Task: estimate the PET-OMat-S (machine-learned potential) result for the La-Os-Sn compound LaOs$_3$Sn$_2$ (P6/mmm) (remark: without LO-TO splitting).
Answer: highest zone-center phonon frequency 240 cm-1

Task: estimate the PBEsol+SOC result for the La-Al compound LaAl$_6$ (Pm$\bar{3}$m) (remark: doubtful: the average over energy may be far from the value at the Fermi level itself, and can even change the other way).
Answer: density of states within about 0.2 eV of the Fermi level 1.763 states/eV per atom

Task: estimate the DFT-PBE result for CrFeNi2P2 (P-62m) (+1.5% biaxial strain in the (0001) plane).
Answer: density of states within about 0.4 eV of the Fermi level 0.769 states/eV per atom, spin polarisation near the Fermi level -20.37 %, largest spin moment on one atom 2.125 μB, energy relative to the unstrained cell 4.305 meV/atom and mean in-plane stress, positive in tension 3.432 GPa

Task: estimate the DFT-PBE result for the hafnium tantalum oxide HfTa$_3$O$_8$ (Immm).
Answer: volume 12.2 Å³/atom

Task: estimate the PET-OMat-S (machine-learned potential) result for tetragonal lead(II) titanate (P4mm) (-1.6% uniaxial deformation along [110]) (remark: doubtful: it relaxed to a cell whose proportions differ from the given one's by over 8%).
Answer: energy relative to the unstrained cell 1.943 meV/atom and uniaxial stress, positive in tension -2.732 GPa

Task: estimate the DFT-PBE result for the cobalt nickel silicide CoNiSi$_4$ (P4/mmm) (+1.5% uniaxial deformation along [001]).
Answer: density of states within about 0.2 eV of the Fermi level 0.204 states/eV per atom

Q: What does DFT-PBE give for the zirconium tungsten oxide ZrWO$_4$ (P2/c)?
A: The volume is 13.7 Å³/atom.

Task: estimate the DFT-PBEsol result for HfZrTi2O8 (Cm) (-1% uniaxial strain along [010]).
Answer: computed band gap 3.38 eV